{"compound": "BaSr₂Ti₂O₇", "space_group": "I4/mmm", "method": "r²SCAN", "nearest-neighbour Ti–O distance [angstrom]": 1.93, "nearest-neighbour Sr–O distance [angstrom]": 2.48, "nearest-neighbour Ba–O distance [angstrom]": 2.79}
{"compound": "Ag₂CdSiSe₂S₂", "space_group": "C2", "method": "r²SCAN", "nearest-neighbour Si–S distance [angstrom]": 2.14, "nearest-neighbour Si–Se distance [angstrom]": 2.29, "nearest-neighbour Ag–S distance [angstrom]": 2.52, "nearest-neighbour Cd–S distance [angstrom]": 2.59}
{"compound": "Cu2MnSiSe4", "space_group": "Pmn21", "method": "r²SCAN", "nearest-neighbour Si–Se distance [angstrom]": 2.29, "nearest-neighbour Cu–Se distance [angstrom]": 2.40, "nearest-neighbour Mn–Se distance [angstrom]": 2.52}
{"compound": "Ag3Ni2O4", "space_group": "P63/mmc", "method": "r2SCAN+U", "nearest-neighbour Ni–O distance [angstrom]": 1.97, "nearest-neighbour Ag–O distance [angstrom]": 2.05}
{"compound": "cubic rubidium calcium trifluoride", "method": "r²SCAN", "nearest-neighbour Ca–F distance [angstrom]": 2.22, "nearest-neighbour Rb–F distance [angstrom]": 3.15}
{"compound": "Ba₂NBr", "space_group": "R-3m", "method": "r2SCAN+rVV10", "nearest-neighbour Ba–N distance [angstrom]": 2.79, "nearest-neighbour Ba–Br distance [angstrom]": 3.43}
{"compound": "MgGaAlS4", "space_group": "I-4", "method": "r²SCAN", "nearest-neighbour Al–S distance [angstrom]": 2.26, "nearest-neighbour Ga–S distance [angstrom]": 2.29, "nearest-neighbour Mg–S distance [angstrom]": 2.46}
{"compound": "NaBa₃BiO₆", "space_group": "R-3c", "method": "r²SCAN", "nearest-neighbour Bi–O distance [angstrom]": 2.13, "nearest-neighbour Na–O distance [angstrom]": 2.48, "nearest-neighbour Ba–O distance [angstrom]": 2.64}
{"compound": "SrCa₂As₂", "space_group": "P-3m1", "method": "r2SCAN+rVV10", "nearest-neighbour Ca–As distance [angstrom]": 2.89, "nearest-neighbour Sr–As distance [angstrom]": 3.32}
{"compound": "Sc₈N₅", "space_group": "R-3m", "method": "r²SCAN", "nearest-neighbour Sc–N distance [angstrom]": 2.16}
{"compound": "Ba₂CaS₃", "space_group": "Immm", "method": "r2SCAN+rVV10", "nearest-neighbour Ca–S distance [angstrom]": 2.92, "nearest-neighbour Ba–S distance [angstrom]": 3.09}
{"compound": "Zr6N5", "space_group": "C2/m", "method": "r²SCAN", "nearest-neighbour Zr–N distance [angstrom]": 2.22}